Computed values

Formula & Case & Functional & Remark & Mean tilt of the tails from the surface normal [degrees] \\
\hline
bare monoclinic WO3(001) & ordered monolayer of the thiol C10H5F17S (R-SH → RS* + H*, R = 1H,1H,2H,2H-perfluorodecyl, H* on a surface anion), 3.69 molecules per nm², 2 per cell & rev-vdW-DF2 & this kind of calculation missed its lab check; such tilts were far too large; protons moved, so the layer isn't quite the equation's product & 21 \\
bare anatase TiO2(101) & ordered monolayer of the carboxylic acid C11H5F17O2 (R-COOH → RCOO* + H*, R = 1H,1H,2H,2H-perfluorodecyl, H* on a surface anion), 3.45 molecules per nm², 2 per cell & rev-vdW-DF2 & this kind of calculation missed its lab check; such tilts were far too large & 28.5 \\
clean monoclinic ZrO$_{2}$($\bar{1}$11) & ordered monolayer of the alcohol C18H38O (R-OH → RO* + H*, R = octadecyl, H* on a surface anion), molecular coverage 4.51 nm⁻², 2 per periodic cell & rev-vdW-DF2 & this kind of calculation missed its lab check; such tilts were far too large; protons moved, so the layer isn't quite the equation's product & 41.5 \\
bare Mo(110) & ordered monolayer of the amine C18H39N (R-NH2 → RNH2*, R = octadecyl), 4.09 molecules per nm², 2 per cell & rev-vdW-DF2 & this kind of calculation missed its lab check; such tilts were far too large & 45.5 \\
bare Cu(100) & ordered monolayer of the carboxylic acid C13H26O2 (R-COOH → RCOO* + ½ H2, R = dodecyl), 5.26 molecules per nm², 2 per cell & rev-vdW-DF2 & this kind of calculation missed its lab check; such tilts were far too large & 30 \\
clean alpha-Al$_{2}$O$_{3}$ (0001) & ordered monolayer of the thiol C12H10S (R-SH → RS* + H*, R = biphenyl-4-yl, H* on a surface anion), molecular coverage 5.11 nm⁻², 2 per periodic cell & rev-vdW-DF2 & this kind of calculation missed its lab check; such tilts were far too large & 19 \\
bare TiN(100) surface & ordered monolayer of the sulfonic acid C12H26O3S (R-SO3H → RSO3* + ½ H2, R = dodecyl), molecular coverage 4.48 nm⁻², 2 per periodic cell & rev-vdW-DF2 & this kind of calculation missed its lab check; such tilts were far too large & 40 \\
clean monoclinic HfO$_{2}$(001) & ordered monolayer of the carboxylic acid C7H6O2 (R-COOH → RCOO* + H*, R = phenyl, H* on a surface anion), molecular coverage 2.53 nm⁻², 2 per periodic cell & rev-vdW-DF2 & this kind of calculation missed its lab check; such tilts were far too large; includes a rearrangement of the surface & 28.5 \\
bare Cu$_{2}$O(111) surface & ordered monolayer of the phosphonic acid C18H39O3P (R-PO(OH)2 → RPO3H* + H*, R = octadecyl, H* on a surface anion), molecular coverage 4.84 nm⁻², 3 per periodic cell & rev-vdW-DF2 & this kind of calculation missed its lab check; such tilts were far too large; a non-stoichiometric surface may be more stable; not every molecule is bonded to the surface; protons moved, so the layer isn't quite the equation's product; includes a rearrangement of the surface & 32.3 \\
bare (0001)-oriented ruthenium surface & ordered monolayer of the thiol C12H23F3S (R-SH → RS* + ½ H2, R = 12,12,12-trifluorododecyl), molecular coverage 4.54 nm⁻², 2 per periodic cell & rev-vdW-DF2 & this kind of calculation missed its lab check; such tilts were far too large & 38 \\
bare rutile SnO2(110) & ordered monolayer of the thiol C8H18S (R-SH → RS* + H*, R = octyl, H* on a surface anion), molecular coverage 4.66 nm⁻², 2 per periodic cell & rev-vdW-DF2 & this kind of calculation missed its lab check; sensitive to the slab's thickness; such tilts were far too large; the slab's gap closes, so charge may pass between its sides & 29.5 \\
bare (111)-oriented gold surface & ordered monolayer of the phosphonic acid C12H27O3P (R-PO(OH)2 → RPO3H* + ½ H2, R = dodecyl), molecular coverage 3.92 nm⁻², 2 per periodic cell & rev-vdW-DF2 & this kind of calculation missed its lab check; such tilts were far too large; without the herringbone reconstruction & 46 \\